Computed values

1. magnesium mercury zinc telluride (MgHg$_{3}$Zn$_{2}$Te$_{6}$) (space group #156), Ga-for-Hg substitution (site 1 of 3), 1-in-9 replacement: HSE (remark: doubtful: it includes the strain energy of another functional's geometry) substitution energy E$_{sub}$ 0.5 eV
2. ordered Mg$_{0.5}$Cd$_{0.5}$Se$_{0.75}$Te$_{0.25}$ (space group #5), Ga-for-Cd substitution, 1-in-8 replacement: HSE computed maximum gap around the Fermi energy 1.810 eV, computed HOMO-LUMO gap 0.000 eV
3. strontium yttrium fluoride (SrY$_{2}$F$_{8}$) (space group #5), (0 0 1) slab, 15.4 Å thick film: GGA-PBEsol electron affinity χ 1.5 eV
4. mercury selenide (HgSe) (space group #62), atomically thin sheet, 3-layer: r2SCAN+rVV10 electron affinity χ 4.6 eV
5. palladium silver sulfide (PdAgS$_{4}$) (space group #13), (0 1 0) slab, 3.9 Å thick film: HISS computed VBM–CBM gap 0.0 eV
6. intermetallic Ti$_{3}$CuZn$_{2}$ (space group #123): LDA density of electronic states g(E) within roughly 0.4 eV on either side of the Fermi level 1.161 states/eV per atom
7. intermetallic La$_{13}$Zn$_{2}$ (space group #2), neutral La-site vacancy (site 1 of 7), La-rich limit, 30-atom supercell: r2SCAN+D4 energy of formation 1.3 eV
8. intermetallic Ca$_{2}$Rh (space group #140), neutral Rh-site vacancy, Ca-rich limit, 24-atom supercell: r²SCAN energy of formation 0.2 eV